DFT results

The (100) surface of K2CdSnS4 (C2) (10.6 Å film) was studied in HSE, where its EA equals 3.44 eV.

Within HSE06+D3, an isolated sheet of ordered InTe0.5S0.5 (R3m, #160) (2 layers thick) (remark: doubtful) is found to have an EA of 4.87 eV.

An isolated sheet of As (P-3m1, #164) (2 layers thick) was studied in r2SCAN+D3(BJ), where its EA equals 4.07 eV.

A (100) slab of Ca4 Ge1 S5 (approximately 9 Å thick, indexed in the ordered unit cell, with Pb on the outermost Ca sites) was studied in TM, where its EA equals 2.58 eV.